Calculated properties

According to DFT-PBEsol, a neutral vacancy on the silicon sublattice in Ge3Si (#160) (28-atom supercell) has a mean outward displacement of first-shell atoms from the defect site of -0.359 Å and a largest atomic shift in the host crystal of 0.568 Å.
At the DFT-PBE level, In2SiGeO7 (#8) (remark: doubtful) shows a hole effective mass (harmonic mean over directions) of 1.669 m_e.
According to PET-OMat-S+D3(BJ) (machine-learned potential), Cd2ZnS3 (C2) has a mean atomic volume of 23 Å^3/atom.
At the DFT (LDA) level, a (11-20) slab of Al2PAs (#160) (thickness t = 7.9 Å) shows an EA of 4.4 eV.
According to PBE+D3(BJ), a two-dimensional structure of Ga4SeS3 (#8) (thickness of 2 layers) (remark: doubtful) has an ionization energy of 6.0 eV.
At the DFT-r2SCAN level, GaBiLa2Br3 (#123) (remark: doubtful: the cell and its end members may not have kept one structure) shows an excess enthalpy over a mechanical mixture of Pm-3m La3GaBr3 and Pm-3m Bi3GaBr3 of 14.73 meV per atom.
At the DFT-PBE level, Y3SeS2 (#71) (remark: doubtful: it includes the strain energy of another functional's geometry) shows an excess enthalpy over a mechanical mixture of Fm-3m YS and Fm-3m YSe of 7.692 meV per atom.
According to DFT-r2SCAN, a neutral vacancy on the oxygen sublattice in Sc4O3S3 (#155) (30 atoms per supercell, pure elements as reference) has a defect formation enthalpy ΔHf of 6.6 eV.
At the DFT-PBE level, NiFe4 (#12) shows a cell parameter a of 11.75 Å, a length of lattice vector b of 4.033 Å, a c lattice constant of 2.468 Å, a density of 8.085 g/cm^3, an average nearest-neighbour interatomic distance of 2.455 Å and an angle between the a and c axes of the conventional cell of 97.85 degrees.
At the revTPSS level, In3YN4 (#65) shows a mean atomic volume of 13 Å^3/atom.
At the DFT-PBEsol level, a neutral vacancy on the hafnium sublattice in HfTiCN (#160) (28-atom supercell) shows a mean outward displacement of first-shell atoms from the defect site of 0.081 Å and a largest atomic shift in the host crystal of 0.100 Å.
According to DFT-PBEsol, a (010) slab of AlInPAs (#9) (thickness t = 8.2 Å) has an EA of 4.1 eV.